Calculated properties

Calculations on a top Y atom (originally bonded to 5 O) carrying 3 acac (the surface has 3 H on its O atoms) on clean Y2O3(111), bixbyite (D5_3) structure (periodic surface cell, 1.94 nm² in area) with r2SCAN+rVV10 (remark: a state may be metastable) yield a Bader charge of the Y atom of 2.24 e, a total ligand charge by Bader partitioning of -2.59 e, an Y atom outward displacement of 0.15 Å, a smallest bond length linking the yttrium atom to the surface of 2.10 Å and a number of bonds anchoring the yttrium atom to the surface that remain of 4.